First-principles data

Compound	Symmetry	Theory	Result
PbRhZr	No. 189	r2SCAN+rVV10	majority-minus-minority spin polarisation of the current 0.0 %; rms group velocity of electrons at the Fermi energy 4.25 10⁵ m/s; lowest intraband plasma frequency over all polarization directions 0.96 eV; bulk resistivity times mean free path, ρ0λ 30.4 10⁻¹⁶ Ω m²; best-axis resistivity scaling figure of merit ρ0 × λ 11.3 10⁻¹⁶ Ω m²; resistivity scaling figure of merit ρ0 × λ (worst axis) 193.7 10⁻¹⁶ Ω m²
Sn₂RbI₂F	No. 164	r2SCAN+rVV10	enthalpy of formation -1.02 eV atom⁻¹